compound  symmetry  system  theory  remark  result
magnesium potassium phosphate  No. 4  -  r²SCAN  -  largest coupling of a shear thickness vibration 11.3 %
C3Lu3Y  No. 161  temperature: 600, bands: hse06, carriers: holes, doping: 19  r2SCAN's bands fitted to HSE06's (with spin-orbit coupling)  -  band gap of the bands used, in HSE06 with spin-orbit coupling 1.16 eV
LiAlW7Si13N28  R3  -  r²SCAN  -  shear modulus 65 GPa; Young's modulus 162 GPa
AsSn4  No. 166  start: r²SCAN  G0W0 from r2SCAN  -  lifetime of electrons at 2 eV by G0W0 9.6 fs; inelastic mean free path of electrons at 2 eV by G0W0 14.3 nm; lifetime of holes at 2 eV by G0W0 7.5 fs; inelastic mean free path of holes at 2 eV by G0W0 6.9 nm; inelastic mean free path of electrons at 5 eV by G0W0 2.8 nm
AgHfMg2Rh2  No. 123  -  r²SCAN  -  resistivity at 300 K 11.3 μΩ cm
Sr6Mg23Zn  Fm-3m  (111) surface  r²SCAN  -  surface energy 0.69 J/m²
NiGeO3  R-3  temperature: 300  Boltzmann equation in the hybrid HSE06  without scattering by spins  mean lattice thermal conductivity in HSE06 at 300 K 16.8 W/(m K); lattice thermal conductivity in its worst direction at 300 K by the Boltzmann equation in HSE06 15.27 W/(m K); ratio of the best direction's lattice thermal conductivity to the worst's at 300 K by the Boltzmann equation in HSE06 1.15
Cl4H2SZn4  No. 36  -  r²SCAN  -  net moment 0.00 μB per atom